Simulation summary

AlCu6Ni (#166) was studied in SevenNet-l3i5 (machine-learned potential), where its minimum optical phonon frequency ω_min at the Γ point (imaginary modes negative) equals 78.55 cm^-1.